First-principles data

Calculations on PF₃ (#40) (2 GPa) with DFT (r2SCAN) yield a calculated electronic band gap of 6.2 eV.
Calculations on Sc₃Ni₂Hg (#123) with MS1 yield a density of states within about 0.2 eV of the Fermi energy of 0.680 states/eV per atom.
Calculations on Sr₆TaO₈ (#225) (-2% (001) biaxial strain) with SevenNet-l3i5 (machine-learned potential) yield a V/N of 18 A^3/atom.
Calculations on InGaSSe (#186) with vdW-DF-cx (remark: doubtful: it includes the strain energy of another functional's geometry) yield an enthalpy of formation of -0.6 eV per atom.
With hybrid DFT (HSE06), we obtain for PdPtSi₂ (#99) a V/N of 14 A^3/atom.
Calculations on In₄TeSeS₂ (#1) (ordering with Cm symmetry, 60% of pairs unlike) with rev-vdW-DF2 yield a V/N of 30 A^3/atom.
With DFT (PBEsol), we obtain for C₄H₁₄I₂CoN₂O₆ (#14) a V/N of 12 A^3/atom.
Calculations on MnPtAl (#194) with BEEF-vdW yield a density of states within about 0.2 eV of the Fermi energy of 0.577 states/eV per atom, a spin polarisation near the Fermi level of -34.26 %, a Hill shear modulus of 44.88 GPa, an E_VRH of 119.0 GPa, a second-order elastic constant C11 of 243.7 GPa and a second-order elastic constant C12 of 124.0 GPa.
Calculations on KCd₂Ge₂As₃ (#166) with vdW-DF-cx yield an enthalpy of formation of 0.0 eV per atom.
With DFT (r2SCAN), we obtain for kotulskite (PdTe) (#194) a unit cell dimension a of 4.184 Å, a cell parameter along the c axis of 5.740 Å, a D_calc of 8.930 g/cm3, an average distance from each atom to its closest neighbor of 2.810 Å, a d_min(Pd–first shell) of 2.810 Å and a largest Pd–ligand distance in the first coordination shell of 2.870 Å. Experiment gives PdTe (P63/mmc) a = 4.152, c = 5.67 Å (NiAs type) and a density of 9.18 g/cm³ (kotulskite, nickeline type).
With r2SCAN+D4, we obtain for Ga₆P₃AsSb₂ (#156) a calculated electronic band gap of 0.0 eV.
Calculations on Mn₅Fe₂Co₃ (#123) (+2% (100) biaxial strain) with SevenNet-l3i5 (machine-learned potential) yield a strain energy per atom of -2.480 meV per atom and a mean in-plane stress σ_∥ (positive = tensile) of -1.558 GPa.
With SCAN, we obtain for Cd₂Al₃GaSe₈ (#5) a calculated electronic band gap of 2.4 eV.
With rMS-RPBEl, we obtain for YAg4In (Cmmm) a calculated electronic band gap of 0.0 eV.
Calculations on C₆H₆BFO₂ (#14) with rVV10 yield a calculated electronic band gap of 3.7 eV.
With DFT (LDA), we obtain for USbBi (#129) ((001)-plane biaxial strain: +3.6%, cell clamped out of plane) a calculated electronic band gap of 0.0 eV.
Calculations on PdIn₃ (#59) (lattice parameters set to PdSn₃ values) with DFT (PBEsol) (remark: doubtful: the k-mesh, or the interpolation on it, may be too coarse) yield a density of states within about 0.2 eV of the Fermi energy of 0.410 states/eV per atom.
Calculations on Rh2Co (C2/m) (+1.5% uniaxial strain along [010], other dimensions held) with DFT (PBEsol) yield a calculated electronic band gap of 0.0 eV.
Calculations on chalcopyrite CuBSe₂ (3 GPa) with DFT (r2SCAN) yield a V/N of 16 A^3/atom.
With PBEsol+DMFT, we obtain for VCu2Ge (I4/mmm) (-1% uniaxial strain along [110]) a calculated electronic band gap of 0.0 eV.
Calculations on Sc₄Ge₂N (#139) with PET-OMat-S (machine-learned potential) yield a V/N of 19 A^3/atom.
Calculations on SnS₂ (#227) with TASK yield a calculated electronic band gap of 2.1 eV. Experiment gives SnS2 (P-3m1) a band gap of 2.31 eV.
Calculations on TiNbNi2Zn2 (P-3m1) with SevenNet-l3i5 (machine-learned potential) yield an enthalpy of formation of -0.3 eV per atom.
With r2SCAN+D3(BJ)-ATM, we obtain for 4H-GeC (P63mc) (-1.5% uniaxial strain along [0001]) a frequency of the lowest Γ-point optical mode (negative values denote imaginary frequencies) of 122.7 cm⁻¹, an ε_∞ (isotropic average) of 7.471, a directionally averaged long-wavelength refractive index of 2.733 and an optical birefringence (extraordinary minus ordinary) of -0.001.